PBE gives chlorine replacing sulfur (Cl_S) in Hf2S (space group P63/mmc, hexagonal) (1-in-8 replacement) a lattice constant a of 3.369 Å, a lattice constant c of 11.88 Å, a mean distance from the doped site to its 6 nearest neighbours of 2.692 Å and a change in volume per atom of 0.041 %.
PBE gives Ti4Co4Sb3As (space group P-43m) a birefringence (extraordinary less ordinary index) of 0.000.
SevenNet-l3i5 (machine-learned potential) predicts that Co12IrFe (space group R-3, rhombohedral) has a formation energy of 0.03 eV/atom.
PBEsol predicts that Lu2LaCs3S6 (space group C2/m, monoclinic) has a mean distance from Lu to its 6 nearest neighbours of 2.708 Å and a mean distance from La to its 6 nearest neighbours of 2.863 Å.